First-principles data

crystal	symmetry	system	theory	surface energy [J/m²]
Sc3InS6	I4_1/amd	(110) surface plane	DFT-r2SCAN	0.51
Cs3FeO3	P2_1/c	(10-1) surface plane	DFT-r2SCAN	0.25
CaMgAl	Imma	(103) surface plane	DFT-r2SCAN	0.85
Mn2VGe	Fm-3m	(110) surface plane	r²SCAN+rVV10	1.76